orthorhombic bismuth selenide chloride (BiSeCl) (space group Pnma, orthorhombic), (010) surface plane, thickness t = 4.2 Å
functional: MACE-MPA-0 (machine-learned potential)
surface energy σ: 0.2 J m-2

AlBN$_2$, slab model of the (11$\bar{2}$0) surface, ≈9-Å-thick layer with the outermost Al substituted by In, indices in the ordered crystal's lattice basis
functional: optB88-vdW
E$_{vac}$ − E$_{CBM}$: 3.6 eV